First-principles data

When an IrY$_{3}$(001) slab [Pnma] (top layer 2 Y, then Y) is calculated with r²SCAN, the tensile surface stress averaged over directions is 1.7 N/m.

When a Cu3Au-type Ir$_{3}$Ti(111) slab (top layer Ir3Ti, then Ir3Ti) is calculated with r²SCAN, the tensile surface stress averaged over directions is 2.3 N/m.

When the (001) surface of LuGa2 [Imma] (ending in Lu over 2 Ga) is calculated with r²SCAN, the tensile surface stress averaged over directions is 0.8 N/m.

We ran r²SCAN+rVV10 on an ErKTe$_{2}$(10$\bar{1}$4) slab [R$\bar{3}$m] (top layer Te, then KEr) (remark: 4f levels left out) and found that its tensile surface stress averaged over directions is 0.4 N/m.